Calculated properties

| formula | symmetry | system | method | remark | result |
|---|---|---|---|---|---|
| the gas-phase dissociative electron attachment e⁻ + RuCl3 → RuCl2⁻ + Cl | - | - | B2GP-PLYP-D3(BJ)//ωB97X-D3(BJ) | not checked against measurements | minimum energy thermochemically required for the reaction at 0 K -0.26 eV |
| amorphous InGaZnO_x (In/Ga/Zn molar ratio 1/2/1) | - | O atom (bonded to 1 In and 2 Ga; 3.64 Å from the defect) (the higher in coupling of 2 such) at interstitial H (charge -1; as a hydroxyl; nearest metals Ga at 2.5 Å, Ga at 2.6 Å, Zn at 2.6 Å, In at 2.8 Å and Ga at 2.8 Å) | r2SCAN | such values missed their lab check; a learned potential made the glass; it may ionize in a larger cell; metals trap two of the electrons, and in HSE06 such forms are almost never as stable as charge +1 | ¹⁷O quadrupolar coupling constant C_Q 5.30 MHz; electric-field-gradient (EFG) asymmetry η 0.46 |
| NbN | P-6m2 | interstitial Cu | r2SCAN | - | partial charge on copper from Bader analysis -0.10 e; μ(Cu) 0.0 Bohr magnetons; Ω_rel 14.2 Å3; shortest Cu-N interatomic distance 1.86 Å; shortest Cu-Nb interatomic distance 2.36 Å |
| NO adlayer on the Mo(111) surface | - | slab area 1.2 × 10⁻¹⁴ cm² per cell | optB88-vdW//rev-vdW-DF2 | - | integral adsorption energy per adsorbate at 0.8 nm⁻² (negative if bound) -3.49 eV; integral adsorption energy per adsorbate at 3.3 nm⁻² (negative if bound) -3.64 eV; integral adsorption energy per adsorbate at 7.5 nm⁻² (negative if bound) -3.33 eV; integral adsorption energy per adsorbate at 9.2 nm⁻² (negative if bound) -3.12 eV |
| gas-phase EI fragmentation IrO2I + e⁻ → [IrOI]⁺ + O + 2e⁻ | - | - | ωB97M-V//ωB97X-D3(BJ) | not checked against measurements; a ground state's spin is unsure; spin-contaminated | minimum energy thermochemically required for the reaction at 0 K 14.30 eV |
| hydroxylated monoclinic ZrO2(-111), with 4.5 bridging OH per nm² | - | surface O atom (bonded to 3 Zr, and to Si of the adsorbate; 0.7 Å below the adsorbate-free surface's top heavy atom) beside reacted Si(nPr)Cl3 (split into C3H7Cl2Si (on O and Zr) and Cl (on Zr)), coverage 0.75 per nm² | HSE06 ΔSCF on r2SCAN+rVV10 geometries | its lab check passed, but had no case like this; other products may be lower | oxygen 1s ionisation energy referred to the adsorbate-free surface's vacuum level after calibration against a single measured line 535.63 eV; O 1s BE shift from the substrate signal 1.00 eV |
| polar orthorhombic (Pca21) HfO2 with Nd on 6.25% of the cation sites and compensating vacancies on 1.56% of the O sites | - | (111) growth plane, 0% biaxial strain, disorder represented by a single quasi-random Hf30Nd2O63 supercell | LDA | not checked against measurements | εr^S (static, mean) 21.7; out-of-plane static dielectric constant at fixed strain 21.7; one third of the trace of the optical dielectric tensor 5.12; κ along the long axis a (static, fixed strain) 19.3; clamped static relative permittivity along b 23.5; low-frequency dielectric constant along [001], the polar axis, at constant strain 22.4 |
| wurtzite gallium mononitride | P6_3mc | substitutional Tc on the Ga site, most stable geometry for each charge state | HSE06 | not checked against measurements | relaxation volume ΔV_rel of the 0 charge state 3.7 Å3; strain derivative of the formation energy in charge state 0 under tensile biaxial strain in the (001) plane -97 meV/%; dE_f/dε (uniaxial stress ∥ [100], tensile ε > 0, q = 0) -33 meV/% |
| CsCl-type RuAl Σ75 (3 -4 0)/(2 -11 10) asymmetric grain boundary (θ = 52.2°) with N solute atoms | - | lowest arrangement found, 3.0 solute atoms per nm² | r2SCAN | not checked against measurements; the solute changed the boundary's structure; a lower structure may exist | total segregation energy divided by the number of solute atoms (from the most stable site in bulk RuAl, negative if bound) -0.72 eV |
| Rh | Fm-3m | B_i migration | r2SCAN | this method missed its lab check on diffusivities | migration energy for three-dimensional diffusion excluding zero-point energy 2.18 eV; zero-point-corrected energy barrier to three-dimensional migration 2.15 eV |
| (10-14) surface of NiCl2 | - | reaction Ni* + 2 Cl* + en(g) → Ni vacancy + NiCl2(en)(g) (en = ethylenediamine) at a top Ni atom (originally bonded to 5 Cl), periodic surface cell, 1.44 nm² in area | r2SCAN+rVV10 | not checked against measurements | overall reaction energy, normalized per atom removed 1.04 eV |
| the aqueous conversion of [Ga(C6H4O2)2(H2O)]⁻ (square pyramidal, singlet, ligand bound by 4 phenolic O) to [Ga(C6H4O2)2(H2O)2]⁻ (octahedral, singlet, ligand bound by 4 phenolic O) | - | balanced by liquid water; ligand, in any protonation state: catecholate | ωB97M-V/SMD//B3LYP-D4 with 12 explicit outer waters and a learned potential's vibrations | not checked against measurements; unsure by about 10 kJ/mol | ΔG°(25 °C) 4.0 kJ/mol |